Computed values

| crystal | symmetry | system | functional | remark | formation energy [eV] |
|---|---|---|---|---|---|
| trigonal IrAgCu2Al4 | P3m1 | neutral Al-on-Ir antisite defect, relative to the pure elements, supercell of 32 atoms | r2SCAN+SOC | - | 3.30 |
| Ag12In6Sn | R-3 | neutral Sn-on-Ag antisite (10-fold site), 38-atom cell, from the pure elements | DFT-HSE06 | doubtful: it includes the strain energy of another functional's geometry | 0.18 |